At the RPBE ΔSCF on r2SCAN+rVV10 geometries level, a Cl atom (bonded to Ga; one of 3 alike) of intact adsorbed GaCl3 on H-covered Ru(0001) (θ = 1 ML, fcc sites) (adsorbate coverage of 0.99 per nm²) (remark: its lab check passed, but had no case like this) shows an E_B(Cl 2p3/2) (E_F = 0, calibrated to one experimental line) of 197.62 eV. At the HSE06 level, the P–C complex (P_Ge–C_Ge) in α-Ge (total spin moment of 0 μB in the +1 charge state and 1 μB in the 0 charge state) (remark: the pair isn't bound at some charges) shows a configuration coordinate displacement ΔQ for the +1/0 transition of 6.55 amu^½ Å and a largest atomic displacement between the +1 and 0 charge states of 0.72 Å. At the r2SCAN+rVV10 level, a 2-atom Zn cluster on bare TiC(100) (lowest heaped or upright form) shows a min. d(Zn–Zn), intracluster of 2.46 Å, a shortest bond length to surface C of 1.95 Å, a Σq_Bader over the cluster atoms of 0.37 e, a sum of the Hirshfeld spin moments of the cluster atoms of 0.8 μB and an adhesion energy relative to the free cluster frozen in its supported geometry (positive = bound) of 1.29 eV. According to PBEsol on HSE06 geometries, the Mg–Ge complex (Mg_In–Ge_In) in bixbyite In2O3 (charge +1, spin 1/2, on the In site with 6 O at a mean 2.18 Å and the In site with 6 O at a mean 2.19 Å, about C1 symmetry, nucleus: In with 5 O at 2.09 to 2.19 Å, 2.6 Å from the atom with the most spin) (remark: a lower, rearranged state exists; the isotropic part lacks core polarization) has a ¹¹⁵In isotropic hyperfine constant of -117 MHz and an anisotropic ¹¹⁵In hyperfine interaction constant b (A∥ = a + 2b) of 1.45 MHz. At the PBEsol level, Ca-doped polar orthorhombic Hf0.5Zr0.5O2 (Pca2₁) with Ca on 6.25% of cation sites and charge-compensating vacancies on 3.12% of O sites ((001) film, 0% biaxial strain, Hf15Zr15Ca2O62 SQS cell, homogeneous polarization switching via the tetragonal phase) (remark: not checked against measurements) shows a transition-state energy for polarization switching, relative to the initial polar state of 42.8 meV per formula unit, a total energy change on polarization reversal with the dopant configuration frozen of 36.3 meV per formula unit and a spontaneous polarisation along c, taken as half the switched charge of 43.9 μC/cm2. At the HSE06 level, Al-site Pb in rhombohedral AlF3 shows a nearest-neighbour distance d_NN of Pb (neighbour: F), charge +1 of 2.01 Å, a displacement of Pb from the lattice site in charge state +1 of 0.01 Å, a nearest-neighbour distance d_NN of Pb (neighbour: F), charge 0 of 2.15 Å, a displacement of Pb from the lattice site in charge state 0 of 0.00 Å, a nearest-neighbour distance d_NN of Pb (neighbour: F), charge -1 of 2.27 Å and a displacement of Pb from the lattice site in charge state -1 of 0.36 Å. At the HSE06 ΔSCF on r2SCAN+rVV10 geometries level, a surface Hf atom (bonded to 5 O and N, and to O of the adsorbate; 1.1 Å below the adsorbate-free surface's top heavy atom) beside intact adsorbed O3 on aminated (001) surface of monoclinic HfO2 with 3.8 bridging NH2 and 3.8 bridging OH groups per nm² (adsorbate coverage of 0.95 per nm²) (remark: its lab check passed, but had no case like this; the surface is metastable, as it has a lower form; at best metastable, as a reacted form is lower; a bond of the surface opens; less sure for a transition metal in a compound) shows a Hf 4f7/2 chemical shift referenced to the substrate's own Hf 4f7/2 line of -0.22 eV. At the PBEsol on rescaled r2SCAN geometries level, TaN [Fm-3m] (remark: not checked against measurements) shows an area-normalised bulk conductance in the ballistic limit ([011] direction, 300 K) of 1.67 ×10¹⁵ S/m². According to rev-vdW-DF2, CH2OH coadsorbed with acac on Rh(111) (acac preadsorbed at 1.3 nm⁻²) (1.57 nm² cell, acac: acetylacetonate) (remark: this method missed its lab check on clean surfaces) has a formation energy w.r.t. CH4(g) + H2O(g) + H2(g) of 0.89 eV. According to r²SCAN, an O atom (bonded to 3 In; 3.79 Å from the defect) at an O vacancy holding one H (charge -1; as H on metal; the missing O was bonded to 3 In; nearest metals In at 1.7 Å, In at 1.9 Å, In at 2.3 Å, Zn at 3.0 Å and In at 3.8 Å) in indium zinc oxide (amorphous, 5 In per 1 Zn) (remark: such values missed their lab check; a learned potential made the glass; it may ionize in a larger cell; metals trap two of the electrons, and in HSE06 such forms are almost never as stable as charge +1) has an electric quadrupole coupling constant C_Q of the O-17 nucleus of 4.40 MHz and an asymmetry parameter of the nuclear quadrupole interaction of 0.55. At the ωB97M-V/C-PCM//B3LYP-D4 level, Ge-Si bond breaking by H2O in the water-solvated Ge(SiH3)(OH)F-SiH3 cluster model of SiGe (microsolvated by 3 additional waters, in pure water, associative channel) (remark: this method missed its lab check) shows a Gibbs energy change ΔG for forming the prereaction complex from the separated reactants at 25 °C of 16.5 kJ/mol, a G_rel of the 1st intermediate (adduct, T = 25 °C, referenced to separated reactants) of 70.9 kJ/mol, a Gibbs energy of the Ge–Si cleavage transition state (TS2) at 25 °C measured from the reactants at infinite separation of 166.5 kJ/mol, a ΔG(separated reactants → Int2) at 25 °C, with the bond cleaved and a new substituent on the central atom of 169.3 kJ/mol and a ΔG(separated reactants → product complex) at 25 °C of -11.4 kJ/mol. According to DD-r2SCAN, the Te–Si complex (Te_As–Si_As) in ZB GaAs (lowest-energy configuration for each charge state) has a V_rel (q = 0) of 11.9 Å³, a lowest (most negative or least positive) strain derivative of the formation energy among defect orientations, (001) biaxial tension, q = 0 of -64 meV/%, an upper bound over defect orientations of the formation energy change per unit tensile biaxial strain in the (001) plane, defect charge 0 of -63 meV/% and a dE_f/dε (uniaxial stress ∥ [110], tensile ε > 0, q = 0) of -31 meV/%. At the ωB97M-V/SMD//B3LYP-D4 level, Si–N bond scission by H3PO4 in water for the SiH3–NHSiH3 cluster model of H-rich SiN_x or polysilazane (3 additional explicit water molecules, 1 M etchant, associative mechanism) (remark: this method missed its lab check; rough, as its top isn't a saddle; ωB97M-V's Si-N barriers are far below those from measured etch rates) shows a maximum Gibbs energy rise from the reactants or any minimum to a later transition state at 25 °C of 54.0 kJ/mol, a common logarithm of the transition-state theory (TST) rate per bond per second in 1 molar etchant at 25 °C of 3.3 and a log10 k_Eyring (second order, per bond, k in L mol⁻¹ s⁻¹, dilute limit, 25 °C) of 3.3. At the ωB97X-D3(BJ) level, the entrance-channel complex of the protolysis RhCl(PF3)2(g) + CH3CH(CH3)OH(g) → Rh(CH3CH(CH3)O)(PF3)2(g) + HCl(g) (multiplicity = 1) shows a Rh–Cl distance (bond broken in the reaction) of 2.33 Å, a Rh–Cl Mayer BO (bond cleaved in the reaction) of 0.72, a H–O distance (bond broken in the reaction) of 0.98 Å, a H–O Mayer BO (bond cleaved in the reaction) of 0.90, a Rh–O distance (bond formed in the reaction) of 2.15 Å and a Mayer bond order of the Rh–O bond formed in the reaction of 0.32. At the optB88-vdW//rev-vdW-DF2 level, Ir(acac)(CO)2 adsorbed on Ir(211) precovered with 7.7 CO per nm² (1.82 nm² cell, acac: acetylacetonate) (remark: the same calculation in rev-vdW-DF2 missed its lab check on clean surfaces; an adsorbed state may be short-lived; it may split as it lands) shows an adsorption energy (negative values indicate binding) of -1.95 eV and a shift in adsorption energy vs. the clean surface (positive if weaker) of 2.30 eV. According to DD-PBE0 on r2SCAN geometries, interstitially incorporated Ru in amorphous Y2O3 (total charge +1, E_F halfway between the band edges, sample mean over cells with the metal at each cell's lowest-energy site) (remark: not checked against measurements; a learned potential made the glass; the glass settled further in some cells) has an insertion energy relative to an isolated Ru atom of -3.18 eV. At the r²SCAN level, the vacancy–Ti complex (V_Ga–Ti_Ga) in monoclinic Ga2O3 (charge state -2, at the Ga site coordinated by 4 O at 1.84–1.87 Å) (remark: such values missed their lab check) shows an initial-state O 1s core-level binding-energy shift relative to the perfect crystal, averaged over 2 atoms 1.9 Å from the defect center of -0.99 eV, an initial-state O 1s core-level binding-energy shift relative to the perfect crystal, averaged over 4 atoms 2.0 Å from the defect center of -1.00 eV and an initial-state O 1s core-level binding-energy shift relative to the perfect crystal, averaged over 2 atoms 3.8 Å from the defect center of -2.00 eV. According to r²SCAN, the Be–Be complex (Be_i–Be_Ga) in wurtzite GaN (net charge +1 e) (remark: such values missed their lab check) has an initial-state N 1s core-level binding-energy shift relative to the perfect crystal, averaged over 2 atoms 1.5 Å from the defect center of 0.74 eV, a N 1s binding energy shift relative to defect-free bulk in the initial-state approximation (single atom 2.0 Å from the defect centre) of 0.09 eV, a N 1s binding energy shift relative to defect-free bulk in the initial-state approximation (single atom 2.4 Å from the defect centre) of -0.07 eV, a N 1s binding energy shift relative to defect-free bulk in the initial-state approximation (single atom 2.7 Å from the defect centre) of 0.89 eV and a N 1s binding energy shift relative to defect-free bulk in the initial-state approximation (single atom 3.9 Å from the defect centre) of 0.32 eV. At the rev-vdW-DF2 on r2SCAN+rVV10 geometries level, one H2 molecule in amorphous Y2O3 (remark: not checked against measurements; a learned potential made the glass; for the intact gas, which may also react with the glass; in some cells counted from a lower form of the glass, or a lower path may be missing) shows a 5-cell median of the bottleneck energy on the easiest permeation path through the glass, relative to the permeant in vacuum of 1.59 eV and a migration barrier from the lowest-energy site to the highest saddle point on the most favorable path through the glass, median across 5 simulation cells of 1.45 eV. According to HSE06 on r2SCAN geometries, an O atom (bonded to 3 In and 1 Ga; 3.54 Å from the defect) at an O vacancy holding one H (charge -1; as H on metal; the missing O was bonded to 3 In and 1 Ga; nearest metals Ga at 1.5 Å, In at 2.4 Å, In at 2.4 Å, In at 2.5 Å and Ga at 3.6 Å) in indium gallium oxide (amorphous, 1 In per 1 Ga) (remark: such values missed their lab check; a learned potential made the glass; it may ionize in a larger cell; metals trap two of the electrons, and in HSE06 such forms are almost never as stable as charge +1) has an electric quadrupole coupling constant C_Q of the O-17 nucleus of -1.82 MHz. At the PBEsol on HSE06 geometries level, the Zr–F complex (Zr_Al–F_O) in corundum (Al2O3) (charge +1, spin 1/2, about C1 symmetry, nucleus: O with 3 Al at 1.84 to 1.95 Å and 1 Zr at 2.08 Å, 2.08 Å from the atom with the most spin) shows an isotropic ¹⁷O hyperfine constant A_iso of 0.65 MHz, a ¹⁷O dipolar hyperfine coupling T (A∥ = a_iso + 2T) of -4.51 MHz, a ¹⁷O NQCC of -2.33 MHz and an atomic spin population (Voronoi partitioning) of 0.050 electrons. At the transition-state theory on r2SCAN+rVV10 level, the reaction Si-O + H2 → Si-H + H-O of one molecule with one Si-O bond in Zn2SiO4 (amorphous) (local environment of one typical 1.61 Å bond: 4 O around the attacked Si, 1 Si and 2 Zn around the leaving O, whose remaining bonds make 118° and 148° with that bond) (remark: not checked against measurements; a learned potential made the glass; other bonds change too; may be several orders of magnitude too high; the search is unsure in glasses with a metal; reducing the cations instead may be far more favourable; the highest of 2 saddles; rough, as the saddle's unstable mode wasn't resolved; the attacked bond doesn't fully break; a higher saddle may lie on the way; no tunnelling or back reaction) shows a log10 rate coefficient (s⁻¹, molecule already at the bond, 25 °C) of -22.9 and a log10 of the number of reactions per bond per second at 25 °C when equilibrated with the gas at 1 bar of -27.3. At the r2SCAN on r2SCAN+rVV10 geometries level, a free-standing Hf0.5Zr0.5O2 slab (parent phase: monoclinic P21/c, orientation: (-111), cation layers: 6) (Hf and Zr in alternate planes, with 2 H2O taken up on each face, doped with 2 Y for Hf and 1 O vacancy per 44 Å² cell, dopants in the second cation layer at the face with the higher vacuum level before doping) (remark: not checked against measurements; sensitive to the arrangement of H) shows a dopant-induced change in the vacuum energy difference across the slab (surface with higher E_vac before doping minus the opposite surface) of -0.14 eV. According to optB86b-vdW, 3L GaSe (stacking sequence AbbA CaaC AccA, from the bottom) (stacking order: bottom → top, anions: uppercase) (remark: not checked against measurements; sensitive to the choice of valence shells) has an areal binding energy per interlayer interface of 18.63 meV Å⁻².